Computed values

1. NH2 on S's site in free-standing monolayer 2H-WS2: rev-vdW-DF2 (remark: a lower bound, as the guest's own compounds aren't counted; not checked against measurements) E_f(q=0) under W-rich conditions with N and H from N₂ and H₂ gas, respectively 0.46 eV, E_f(q=0) under S-rich conditions with N and H from N₂ and H₂ gas, respectively 1.71 eV
2. free-standing hexagonal BN monolayer with one B atom replaced by Mo: hybrid DFT (HSE06) (remark: depends on the cell's size; a lower bound, as the guest's own compounds aren't counted; not checked against measurements) E_form of the neutral defect, B-rich, Mo reference: bcc bulk 6.60 eV, E_form of the neutral defect, N-rich, Mo reference: bcc bulk 3.93 eV
3. Ti_Se point defect in suspended monolayer 2H-WSe₂: rev-vdW-DF2 (remark: a lower bound, as the guest's own compounds aren't counted; not checked against measurements) E_f(q = 0), W-rich, μ_Ti = μ(hcp Ti) 2.02 eV, E_f(q = 0), Se-rich, μ_Ti = μ(hcp Ti) 2.76 eV
4. an adatom of Sb on free-standing monolayer 2H-MoS2: r²SCAN+rVV10 (remark: not checked against measurements) E_f(q = 0), referenced to bulk Sb 2.51 eV